## CuPt-ordered InP0.5As0.5, neutral interstitial lithium (Li_i), 28-atom cell, from the pure elements
r²SCAN results
remark: doubtful
formation energy E_f: -0.3 eV

## IrPdGe2 in No. 26
GGA-PBEsol results
V/N: 16 Å^3/atom

## In2SeS in R3m, neutral S-on-Se antisite, 28-atom cell
HSE06@PBE results
theoretical largest gap near EF: 1.080 eV
theoretical E_gap (HOMO-LUMO): 1.080 eV

## lithium bismuthide(0001) surface in No. 194, 4.2 Å film
GGA-PBE results
VBM depth below vacuum: 3.0 eV
experiment: Li3Bi (Fm-3m): ionisation energy = 3.6 eV (photoemissive threshold)

## BaCo2As2(101) surface in No. 139, 3.7 Å film
WC results
DOS within ~0.2 eV of EF: 0.993 states/eV per atom
near-EF spin polarization: -57.63 %
largest local spin magnetic moment μ_spin: 0.909 μB

## ordered Zr0.5Ti0.5Si2(010) surface in No. 38, 5.4 Å film
GGA-PBEsol results
average nearest-neighbor distance ⟨dNN⟩: 2.510 angstrom
slab thickness between the outermost nuclei: 3.881 angstrom
min. internuclear distance: 2.384 angstrom

## SnGe2O6(001) surface in No. 15, 10.6 Å film
r²SCAN results
VBM depth below vacuum: 7.5 eV

## Hf3S2Se2Te2 in No. 12, two-dimensional structure, 1 layer
DFT-LDA results
remark: doubtful
DOS within ~0.2 eV of EF: 0.152 states/eV per atom